one NH3 molecule on free-standing graphene with a six-atom hole (one ring)
functional: HSE06-D3(BJ) on r2SCAN+rVV10 geometries
remark: r2SCAN+rVV10 missed its lab check on the few such cases measured; the molecule can also react with the sheet
adsorption energy E_ads in the physisorbed state (negative when bound): -0.190 eV

AlMe3 adsorbed on α-cristobalite SiO2(101) with 2.4 OSiMe3 and 2.4 OH per nm², molecular adsorption, coverage 0.61 nm⁻²
functional: ωB97M-V//r2SCAN+rVV10
remark: not checked against measurements; distant slab atoms move, so it may depend on the cell's size; one of several forms of this termination
Ead with ½ E(Al2Me6) as the gas-phase reference: -0.57 eV

AlMe2Cl adsorbed on GaN(0001), with three F for every four top Ga atoms, molecular adsorption, coverage 0.95 nm⁻²
functional: ωB97M-V//r2SCAN+rVV10
remark: not checked against measurements; the slab has an unscreened polarization field; at best metastable, as a reacted form is lower in r2SCAN+rVV10; a bond of the surface opens
Ead with ½ E([AlMe2Cl]2) as the gas-phase reference: -2.49 eV

AlCl₃ on AlN(0001) carrying F at a 3:4 ratio to the top Al atoms, molecular adsorption, coverage 1.00 nm⁻²
functional: HSE06-D3//r2SCAN+rVV10
remark: not checked against measurements; partly dissociated, with a bond stretched by over 18%; the slab has an unscreened polarization field; at best metastable, as a reacted form is lower in r2SCAN+rVV10; a bond of the surface opens
binding energy relative to ½ Al₂Cl₆ (negative = more stable than ½ Al₂Cl₆): -3.23 eV

AlCl3 adsorbed on a free monolayer of h-BN, coverage 0.74 per nm², intact
functional: rev-vdW-DF2//r2SCAN+rVV10
remark: not checked against measurements
binding energy relative to ½ Al₂Cl₆ (negative = more stable than ½ Al₂Cl₆): -0.08 eV

AlMe2Cl adsorbed on aminated monoclinic HfO2(001), with 3.8 bridging NH2 and 3.8 bridging OH per nm², molecular adsorption, coverage 0.95 nm⁻²
functional: HSE06-D3//r2SCAN+rVV10
remark: not checked against measurements; the surface is metastable, as it has a lower form
Ead with ½ E([AlMe2Cl]2) as the gas-phase reference: -1.54 eV

trimethylaluminum, Al(CH3)3, on Si(110) with a single H atop each top-layer Si, molecular adsorption, coverage 0.80 nm⁻²
functional: HSE06-D3//r2SCAN+rVV10
remark: not checked against measurements
Ead with ½ E(Al2Me6) as the gas-phase reference: -0.03 eV